Q: What does r2SCAN+D3(BJ) give for C38H52N2Te2 in P-1?
A: The formation energy is -0.11 eV/atom.